Calculated properties

| compound | symmetry | theory | remark | result |
|---|---|---|---|---|
| SrTaNO2 | I4cm | PBEsol | - | hole mass (harmonic mean over directions) 0.485 m_e; shear modulus (Hill average) 104.8 GPa; Young's modulus (Hill average) 256.3 GPa; elastic constant C11 305.4 GPa; elastic constant C12 94.33 GPa; elastic constant C13 97.04 GPa |
| LaTaN2O | Pmc2_1 | r²SCAN+rVV10 | - | hole mass (harmonic mean over directions) 1.370 m_e |
| Na2AgTlCl6 | R3 | PBEsol | doubtful | hole mass (harmonic mean over directions) 1.322 m_e |
| Sn2GeSiO8 | C2/m | r²SCAN | - | hole mass (harmonic mean over directions) 1.393 m_e |
| CaMgIn2I6 | Pm | r²SCAN+rVV10 | - | hole mass (harmonic mean over directions) 0.603 m_e |
| Li6SbO5I | F-43m | PBEsol | doubtful | hole mass (harmonic mean over directions) 2.354 m_e |
| B7NP6 | I-4m2 | LDA | - | hole mass (harmonic mean over directions) 0.318 m_e |
| GaBP2 | P-4m2 | EV93 | - | hole mass (harmonic mean over directions) 0.258 m_e |
| LaYCu2O4 | P-3m1 | TM | doubtful | hole mass (harmonic mean over directions) 2.657 m_e |
| InSbSSe2 | P3m1 | r²SCAN+D3(BJ) | - | hole mass (harmonic mean over directions) 0.527 m_e |
| MgAg2SnS4 | P-42m | PBEsol | - | hole mass (harmonic mean over directions) 0.280 m_e; shear modulus (Hill average) 15.44 GPa; Young's modulus (Hill average) 42.77 GPa; elastic constant C11 73.36 GPa; elastic constant C12 56.70 GPa |
| Fr2Mn2BrCl5 | Amm2 | r²SCAN+rVV10 | not the ground state; doubtful | hole mass (harmonic mean over directions) 1.621 m_e |